Computed values

monoclinic HfO2 (space group P21/c), N on O's site next to interstitial H, charge +2, on the O site with 3 Hf at 2.04 to 2.14 Å, atom: Hf with 6 O at 2.08 to 2.21 Å and 1 N at 2.27 Å, 2.3 Å from the defect
functional: HSE06 ΔSCF on r2SCAN geometries
remark: such values missed their lab check, which had only other elements; the frozen core may make Hf's shifts 10 to 20% too large
Hf 4f core-level shift relative to the perfect crystal: 0.40 eV

In-Ga-Zn oxide (amorphous, 2:2:1 metal atomic ratio), In atom (bonded to 6 O; to 5 O without the defect; 2.64 Å from the defect) at interstitial H (charge -1; as a hydroxyl; nearest metals Ga at 2.4 Å, In at 2.6 Å, In at 2.6 Å, In at 2.6 Å and In at 2.9 Å)
functional: r²SCAN
remark: not checked against measurements; a learned potential made the glass; it may ionize in a larger cell; metals trap two of the electrons, and in HSE06 such forms are almost never as stable as charge +1; without the cell's charged background, about 0.2 eV higher per unit of positive charge; with the core hole its sign may differ
initial-state chemical shift of the In 1s binding energy from its mean in the defect-free film: -0.22 eV
defect-induced initial-state shift in the In 1s binding energy of the same atom: -0.56 eV

one Zr atom on free-standing monolayer 1H-TaS2 with two S vacancies, one in each face and as close as they can be
functional: RPBE on rev-vdW-DF2 geometries
remark: not checked against measurements
permeation barrier across the sheet, referenced to the landing site: 2.67 eV

wurtzite GaN (space group P63mc), Si on Ga's site next to a vacancy of Ga, charge -1, spin 1/2, about C1 symmetry, nucleus: N with 4 Ga at 1.95 to 1.96 Å, 2.97 Å from the atom with the most spin
functional: r2SCAN on HSE06 geometries
¹⁴N quadrupole coupling constant e²qQ/h: 0.07 MHz
net unpaired spin inside the atomic Voronoi polyhedron: 0.038 electrons

rutile tin dioxide, Y(Sn) defect, energetically preferred configuration in each charge state
functional: DD-r2SCAN
remark: not checked against measurements
relaxation volume in charge state 0: 10.9 Å³

a (001) superlattice of rutile TiO2 and SnO2, 3 and 1 cation planes in turn, stress-free, space group Imma
functional: r2SCAN+rVV10
remark: not checked against measurements
effective number of neighbours coordinating tin: 6
maximum displacement of tin atoms from their ideal sites: 0.00 angstrom
maximum displacement of oxygen atoms from their ideal sites: 0.08 angstrom

(2×1)-reconstructed Si(100) with OH/H-capped dimers (one of each per dimer, every OH on the same side of the row) after OH→Cl exchange of 2.5 per nm², removal of one surface atom as SiCl(g), lateral cell area of 1.18 nm²
functional: RPBE//r2SCAN+rVV10
remark: not checked against measurements; an upper bound
removal energy at the easiest site found, with any ligands taken from the surface: 5.15 eV

an extra Ni atom in amorphous SiO2, charge 0, mean over cells
functional: HSE06 on r2SCAN geometries
remark: not checked against measurements; a learned potential made the glass; an electronic state is unsure
overall barrier to travel 10 Å from the most stable position: 1.23 eV

Σ3 (112)[1-10] symmetric tilt grain boundary in bcc Mo, pulled along its normal at 0 K with the lateral lattice held, 20-site bicrystal 2.7 Å across at its narrowest with boundaries 13 Å apart
functional: r²SCAN
remark: not checked against measurements; too small to tell from the scatter between runs
change in the ideal tensile strength from the perfect crystal's (that being pulled the same way in its smallest cell): -8.4 %

amorphous Si3N4, reaction Si-N + H2S → Si-SH + H-N of one molecule with one Si-N bond, mean over 3 typical bonds
functional: PBE0-D3(BJ) on r2SCAN+rVV10 geometries
remark: barely checked against measurements; a learned potential made the glass; probably about 0.2 eV too low, to judge by coupled cluster on molecules; many such bonds gave no path; at some sites the attacked bond doesn't fully break; at some sites the search may have missed a lower form; at some sites a higher saddle may lie on the way; at some sites it includes the molecule's move from another atom, where it may react more easily
reaction barrier measured from the molecule's most stable state beside the bond: 0.89 eV

alpha-quartz silica, C(Si)-Sn(Si) associate, charge +1, spin 1/2, about C1 symmetry, nucleus: Si with 4 O at 1.61 to 1.62 Å, 4.22 Å from the atom with the most spin
functional: HSE
remark: the isotropic part lacks core polarization
²⁹Si Fermi contact term: 1.16 MHz
²⁹Si anisotropic hyperfine parameter b (with A∥ = a + 2b): -0.16 MHz

stack of MoSe2, MoSe2 and WSe2 (bottom to top) in AbA BcB CaC stacking, sites labeled bottom to top, uppercase for anions and lowercase for cations, strained to the same lattice parameter
functional: rev-vdW-DF2 with spin-orbit coupling
remark: not checked against measurements
VBM at K relative to the vacuum level above: -5.083 eV
layer 1 contribution to the VBM (layers counted from the bottom): 0.00 %
layer 2 contribution to the VBM (layers counted from the bottom): 1 %
layer 3 contribution to the VBM (layers counted from the bottom): 99 %
energy of the conduction band bottom at 0.56 of the Γ-to-K line with the top-side vacuum level set to zero: -4.251 eV
layer-resolved CBM weight (layer 1, numbered bottom to top): 46 %

an isolated pair of neutral Rb and La atoms, lowest electronic state found, relative to the separate atoms
functional: scalar-relativistic ωB97M-V
remark: not checked against measurements
interaction energy at a separation of 0.35 Å: 8102.5 eV
interaction energy at a separation of 0.4 Å: 5536.5 eV
interaction energy at a separation of 0.45 Å: 3946.2 eV
interaction energy at a separation of 0.5 Å: 2918.3 eV
interaction energy at a separation of 0.6 Å: 1693.0 eV
interaction energy at a separation of 0.7 Å: 997.3 eV

bare W(110) slab, reaction C4H10N* → C4H9N + H* at a full inhibitor layer of butylamine (bound by BuNH2 → C4H10N* + ½ H2; 6.1 per nm²), lateral cell area: 1.48 nm²
functional: transition-state theory on optB88-vdW//r2SCAN+rVV10
remark: r2SCAN+rVV10 missed its lab check on layers' densities and losses
forward Arrhenius activation energy at 250 °C: 0.96 eV
log10 of the forward rate constant in s⁻¹ at 250 °C: 3.9
log10 of the reverse rate constant in s⁻¹ at 250 °C: 8.1
Arrhenius activation energy for desorption of the gaseous product at 250 °C: 1.16 eV
decadic logarithm of the rate constant for release of the gaseous product from the surface in s⁻¹ at 250 °C: 8.8

sublimation Ga2(tBu-dad)2H2(s) → Ga2(tBu-dad)2H2(g), molecular crystal, P21/c, Z = 2 (primitive cell), ordered model of the disordered structure
functional: rev-vdW-DF2
remark: this method missed its lab check on differences between like compounds; this functional's sublimation energies depend on the pseudopotentials
static sublimation energy without vibrational contributions: 133.8 kJ/mol
latent heat of sublimation at 298 K, estimated by subtracting 2RT from the static energy: 128.9 kJ/mol
cohesive energy of the crystal relative to unrelaxed molecules: 136.1 kJ/mol
molecular relaxation energy (gas-phase minimum minus isolated molecule at its crystal geometry): -2.2 kJ/mol

silicon-doped Hf0.5Zr0.5O2, monoclinic P21/c polymorph, 6.25% cation-site doping, 0% biaxial strain relative to the polar phase's (001) plane, lowest-energy orientation for this phase, one Hf15Zr15Si2O64 SQS cell
functional: r2SCAN+rVV10
remark: the monoclinic phase is strongly distorted
Born effective charge Z* of Si (average): 4.13 e
Born effective charge Z* of Hf (average): 5.16 e
Born effective charge Z* of Zr (average): 5.25 e
Born effective charge Z* of O (average): -2.57 e